DFT results

| formula | space group | system | theory | remark | result |
|---|---|---|---|---|---|
| Mg6Ga5Al | Immm | (001) surface, d_slab = 12.8 Å | SCAN+rVV10 | doubtful: it includes the strain energy of another functional's geometry | surface energy 0.86 J/m2 |
| Cs2SnF6 | P-3m1 | - | GGA-PBEsol | - | highest zone-centre vibration of the computed cell 534.2 cm⁻¹ |
| CeNiB4 | I4/mmm | neutral Ce-site vacancy (V(Ce)) (20-fold site), 24-atom supercell | HSE | - | density of states within about 0.4 eV of the Fermi level 0.364 states/eV per atom |
| BiF3 | Cmcm | - | HSE | - | computed smallest direct gap 6.447 eV |
| TaMo3 | P4/nmm | Zr atom occupying a Ta lattice site (Zr(Ta)), 1 in every 8 substituted | BEEF-vdW | - | density of states within about 0.4 eV of the Fermi level 0.497 states/eV per atom |
| Mg7ScRh2Ag6 | I4mm | - | OFR2 | doubtful: it includes the strain energy of another functional's geometry | formation energy -0.32 eV/atom |
| IrCo | P-3m1 | (10-11) surface, d_slab = 8.8 Å | PBEsol+DMFT | - | largest lasting moment of a d shell in the paramagnet 1.659 μB; largest instantaneous moment of a d shell 1.900 μB; mass enhancement of the quasiparticles 2.870 |
| BaPdAg | P-6m2 | - | r2SCAN+D3(BJ) | - | density of states within about 0.4 eV of the Fermi level 0.341 states/eV per atom |
| cubic perovskite SrSiO3 | - | Zr atom occupying a Sr lattice site (Zr(Sr)), 1 in every 8 substituted | PBEsol+SOC | doubtful: the moment doesn't fit the electron count, so bands are partly filled on this k-mesh | net spin moment of the cell 1.48 μB; largest spin moment on one atom 0.990 μB; largest orbital moment on one atom, in size 0.106 μB |
| Ba2SiS4 | P2_1/m | neutral S-site vacancy (V(S)) (site 1 of 3), 28-atom cell, chemical potentials of the pure elements | GGA-PBEsol | - | formation energy 2.88 eV |
| Mg2TeO5 | C2/c | neutral Mg-on-Te antisite, 48-atom cell | optB86b-vdW | - | net spin moment of the cell 4 μB; largest spin moment on one atom 0.650 μB |
| ordered MoSe0.5Te1.5 | Cm | - | HISS | - | computed band gap 1.23 eV |
| BaCu2In | R-3m | neutral interstitial O (O(i)), 32-atom supercell | r²SCAN | - | largest shift of a host atom 0.170 Å |
| LaGaSbBi | P21 | Sn substituting for Bi, 1 in 8 | HSE | doubtful: it includes the strain energy of another functional's geometry | substitution energy 0.47 eV |
| InSbS | C2/m | Se atom occupying a S lattice site (Se(S)), 1 in every 12 substituted | HSE06+D3(BJ) | - | computed widest gap near the Fermi level 1.454 eV; computed gap between filled and empty levels 1.454 eV |
| InGa3P2Sb2 | P-4m2 | neutral antisite P on the In sublattice (P(In)), 32-atom cell, chemical potentials of the pure elements | WC | doubtful: it includes the strain energy of another functional's geometry | formation energy 2.11 eV |
| La4BiAs2Te | P2/m | neutral As vacancy (site 1 of 2), 32-atom cell, from the pure elements | LDA | doubtful: it includes the strain energy of another functional's geometry | formation energy 4.13 eV |
| Cs2IrCl4Br2 | I4/mmm | (100) surface, d_slab = 3.7 Å | HSE12 | doubtful: this k-mesh is coarse for a metal | electron affinity 5.33 eV |
| SbSeCl | P3m1 | two-dimensional (2D) nanosheet, 1-layer slab | HSE12 | doubtful | electron affinity 4.23 eV |
| Ti3GeN2 | P6_3/mmc | As atom occupying a N lattice site (As(N)), 1 in every 16 substituted | r²SCAN | - | substitution energy 5.18 eV |
| Zr2MoCu | P4/mmm | (110) surface, d_slab = 9.4 Å | LDA | - | work function 3.98 eV |
| Zr6PtPd | Pm-3 | - | r2SCAN+rVV10 | - | density of states within about 0.4 eV of the Fermi level 1.047 states/eV per atom |
| SnPt2S2Se4 | Cm | neutral Se-site vacancy (V(Se)) (site 2 of 4), 36-atom supercell | rVV10 | doubtful: the average over energy may be far from the value at the Fermi level itself, and can even change the other way | density of states within about 0.4 eV of the Fermi level 0.216 states/eV per atom |
| HfZr4NbN6 | P3m1 | neutral Zr-site vacancy (V(Zr)) (site 3 of 4), 36-atom cell, chemical potentials of the pure elements | r²SCAN | - | formation energy 2.04 eV |
| YU3Bi4 | Pm-3m | - | PET-OMat-S (machine-learned potential) | - | formation energy -0.08 eV/atom |
| In2VO5 | Cmcm | (001) surface, d_slab = 5.1 Å | MVS | - | computed band gap 0.00 eV |
| MnGa3 | P42/mnm | - | MACE-MPA-0 (machine-learned potential) | - | shear modulus (Hill average) 44.08 GPa; Young's modulus (Hill average) 112.8 GPa; elastic constant C11 125.3 GPa; elastic constant C12 52.61 GPa; elastic constant C13 70.60 GPa; elastic constant C33 131.1 GPa |
| VSn2S6 | R-3 | sheet, 1 layer | r2SCAN+D3(BJ) | - | formation energy -0.59 eV/atom |
| Mg2Rh3Si | Cmmm | (010) surface, 6.3 Å film | HLE17 | - | density of states within about 0.2 eV of the Fermi level 0.370 states/eV per atom |
| Ga2GeO5 | Cmcm | - | LDA | doubtful: it includes the strain energy of another functional's geometry | formation energy -2.03 eV/atom |
| Mg2Pb2SnS5 | R-3m | (11-20) surface, d_slab = 7.9 Å | r²SCAN | doubtful: it includes the strain energy of another functional's geometry | surface energy 0.23 J/m2 |
| Ba2RhNi | R3m | neutral Ba-site vacancy (V(Ba)) (site 1 of 2), 28-atom supercell | GGA-PBEsol | - | density of states within about 0.4 eV of the Fermi level 1.065 states/eV per atom; spin polarisation near the Fermi level 3.79 %; net spin moment of the cell 2.258 μB; largest spin moment on one atom 0.044 μB |